| Formula | Symmetry | Case | experiment | Theory | Magnetic moment [μB per atom] |
|---|---|---|---|---|---|
| L12 FePd3 | - | at a pressure of 2.5 GPa | FePd3 (Cu3Au type, Pm-3m) at ambient pressure: saturation moment per atom 1 μB (approximate value) | HSE06 | 1.14 |
| intermetallic Mn5ZnGa4 | No. 123 | +2.4% equibiaxial strain in (001) | - | r²SCAN | 1.41 |
| USiS | P4/nmm | +2.4% biaxial strain in the (001) plane, other dimensions held | - | r²SCAN | 0.76 |
| lead chromium tungsten oxide Pb2CrWO6 | No. 225 | -1.6% uniaxial deformation along [110] | - | r²SCAN | 0.20 |
| DyAuPd4 | F-43m | - | - | PBEsol+U | 0.80 |
| bismuth cobalt fluoride BiCo2F9 | No. 150 | - | - | MS0 | 0.66 |
| intermetallic Mn2NiAl3 | No. 123 | - | - | vdW-DF-cx | 0.69 |
| hcp Fe | No. 194 | spiral order, spins rotating in 120° steps | Fe (bcc α): saturation moment per atom 2.2 μB | WC | 0.00 |